Formula & Symmetry & Theory & Remark & Top optical phonon [cm-1] \\
\hline
Hf2V3Mo2 & R-3m & MACE-MPA-0 (machine-learned potential) & without LO-TO splitting & 211 \\